Computed values

Formula & Symmetry & System & Method & Result \\
\hline
CuHg2AlTe4 & Pmn21 & - & r2SCAN & maximum first-shell Al–neighbour separation r$_{max}$ 2.650 Å \\
NdNiAl2 & Cmcm & -2% uniaxial strain along [001] & PBEsol & maximum first-shell Al–neighbour separation r$_{max}$ 2.786 Å \\
Al$_{5}$GaAs$_{6}$ & Pmm2 & +1.2% (001) biaxial strain & PBEsol & maximum first-shell Al–neighbour separation r$_{max}$ 2.471 Å; lattice strain perpendicular to the (001) planes -1.218 % \\
AlIn$_{4}$N$_{3}$As$_{2}$ & Cm & -1% uniaxial deformation along [010] & r2SCAN & maximum first-shell Al–neighbour separation r$_{max}$ 2.029 Å; mean lateral strain ε$_{lat}$ 0.359 % \\
Al$_{2}$Se$_{5}$ & C2/m & at a pressure of 4.5 GPa & r²SCAN+D3(BJ) & maximum first-shell Al–neighbour separation r$_{max}$ 2.417 Å; volumetric strain -12.40 % \\
Al$_{6}$Au$_{5}$Ag$_{3}$ & Amm2 & at a pressure of 5 GPa & r2SCAN & maximum first-shell Al–neighbour separation r$_{max}$ 3.392 Å; volumetric strain -3.870 % \\
Al$_{7}$Co$_{2}$Mn$_{2}$ & C2/m & -2% (001) biaxial strain & r2SCAN & maximum first-shell Al–neighbour separation r$_{max}$ 2.823 Å; lattice strain perpendicular to the (001) planes 1.148 % \\
GaAl$_{3}$P$_{4}$S$_{12}$Se$_{4}$ & P1 & -1% (001) biaxial strain & r2SCAN & maximum first-shell Al–neighbour separation r$_{max}$ 2.394 Å; lattice strain perpendicular to the (001) planes 0.830 % \\
andalusite (Al$_{2}$SiO$_{5}$) & - & at a pressure of 16 GPa & r2SCAN & maximum first-shell Al–neighbour separation r$_{max}$ 1.961 Å; volumetric strain -8.048 % \\
Al$_{7}$Ni$_{2}$Nb$_{2}$Ta & Cm & +1.5% uniaxial deformation along [010] & r2SCAN & maximum first-shell Al–neighbour separation r$_{max}$ 3.018 Å; mean lateral strain ε$_{lat}$ -0.326 % \\
Al$_{2}$CuIr & Cmme & -1.6% uniaxial deformation along [010] & r2SCAN & maximum first-shell Al–neighbour separation r$_{max}$ 3.124 Å; mean lateral strain ε$_{lat}$ 0.391 % \\
Al$_{6}$Ag$_{2}$NiMo & Amm2 & - & r2SCAN & maximum first-shell Al–neighbour separation r$_{max}$ 3.166 Å \\
GaAlAg$_{2}$Mg$_{12}$ & Cmmm & -1% (001) biaxial strain & PBEsol & maximum first-shell Al–neighbour separation r$_{max}$ 3.241 Å; lattice strain perpendicular to the (001) planes 1.167 % \\
AlPd$_{3}$Ni$_{3}$Ti$_{5}$ & Imm2 & at a pressure of 12 GPa & r2SCAN & maximum first-shell Al–neighbour separation r$_{max}$ 2.530 Å; volumetric strain -6.368 % \\
Ti3Co5Al4 & Pmm2 & +3% biaxial strain in the (010) plane & PBEsol & maximum first-shell Al–neighbour separation r$_{max}$ 3.456 Å; lattice strain perpendicular to the (010) planes -2.363 % \\
ordered In$_{0.5}$Al$_{0.5}$Cl$_{3}$ & C2 & +1.5% uniaxial deformation along [100] & HSE06+D3 & maximum first-shell Al–neighbour separation r$_{max}$ 2.337 Å; mean lateral strain ε$_{lat}$ -0.377 % \\